TiCoNiZn intermetallic (space group F-43m), (110)-oriented surface, t_film = 8.1 Å by PBEsol -> calculated band gap 0.00 eV
RuPt intermetallic (space group R-3m), (10-11)-oriented surface, t_film = 9.3 Å by HSE06 -> calculated band gap 0.00 eV